Computed values

When NTa(110) (space group I4₁md) (9.2 Å film) is calculated with MS0, the conduction band minimum below the vacuum level is 2.64 eV.
We ran DFT (r2SCAN) on CoFeGaTi(110) (space group F4̄3m) (6.1 Å film) (remark: doubtful) and found that its D(E) averaged from about 0.2 eV below to about 0.2 eV above EF is 0.704 states/eV per atom, its spin polarisation near the Fermi level is -39.86 % and its largest single-site spin moment (m_max) is 2.644 μ_B.
We ran MACE-MPA-0 (machine-learned potential) on N₃Sc₂Y (space group P2₁/m) and found that its formation energy per atom is -1.84 eV atom⁻¹.
We ran rVV10 on a neutral N interstitial in Nb2SSe3 (space group P-6m2) (36-atom cell, from the pure elements) and found that its ΔEf is 0.83 eV.
We ran WC on CaGeO₇SiZr (space group P1) (remark: doubtful: it includes the strain energy of another functional's geometry) and found that its mixing enthalpy with respect to C2 CaZrSi₂O₇ and C2 CaZrGe₂O₇ is 2.627 meV/atom.
When a two-dimensional crystal of Se₂Te₂TiZr (space group P2/m) (3 layers) is calculated with TASK, the WF is 4.97 eV.
When Pt₄Ru₅ (space group I4/mmm) is calculated with DFT (r2SCAN), the calculated E_gap is 0.00 eV.
When AsNSr₂Zn(010) (space group P2₁/m) (8.0 Å film) is calculated with N12-SX, the calculated E_gap is 1.45 eV.
When an Au-on-Pt substitution (site 2 of 3) in GePt₅Sc₂ (space group Pbam) (5% Au) is calculated with DFT (r2SCAN), the unit-cell parameter a is 5.677 Å, the b-axis lattice constant is 11.49 Å, the lattice constant c is 3.986 Å, the average distance from the dopant site to its 12 nearest neighbors is 2.921 Å and the volumetric strain based on volume per atom is 1.526 %.
We ran optPBE-vdW on C₄Hf₅N(001) (space group I4/m) (6.9 Å film) (remark: doubtful: it includes the strain energy of another functional's geometry) and found that its E_surf is 1.92 J/m^2.
We ran DFT (PBEsol) on CaHf₄Zn₅(101) (space group P4/mmm) (13.0 Å film) and found that its E_surf is 1.83 J/m^2.
When In₂Ni₃PdZr₂ (space group P4̄m2) is calculated with GAM, the D(E) averaged from about 0.4 eV below to about 0.4 eV above EF is 0.717 states/eV per atom.
When Li substituting for Cu in infinite-layer SrCuO2 (space group P4/mmm) (1 in 8) is calculated with DFT (r2SCAN) (remark: doubtful: the cells may be in different spin or electronic states, so their differences needn't come from the stated change), the D(E) averaged from about 0.4 eV below to about 0.4 eV above EF is 0.164 states/eV per atom.
We ran HSEsol on a sheet of SnH2F2 (space group P21) (1 layer) and found that its calculated E_gap is 5.28 eV.
When Hg₅SeTe₄(010) (space group Cm) (6.8 Å film) is calculated with hybrid DFT (HSE06), the calculated smallest valence-to-conduction band gap at the same k-point is 1.346 eV.
We ran hybrid DFT (HSE06) on a Pb-on-Bi substitution in BiIn₂Ni₂ (space group P3m1) (1 in 6) (remark: doubtful: it includes the strain energy of another functional's geometry) and found that its ΔE_sub is -0.12 eV.